DFT results

SrCu2Al2 [I4/mmm], (103) surface by DFT-r2SCAN -> workfunction 3.51 eV
tetragonal Ir2Ru6Pr3CsSi6Sb2 [P-4m2] by DFT-r2SCAN -> ρ_calc 8.08 g/cm3, decomposition energy (negative if stable) 50 meV atom⁻¹, DOS at E_F 0.40 per eV per atom
hexagonal PtRbCs [P63/mmc] by r2SCAN+rVV10 -> formation energy from the elements -0.03 eV atom⁻¹
monoclinic Al3CuLa4O12 [P21/c] by DFT-r2SCAN -> computed electronic band gap 0.94 eV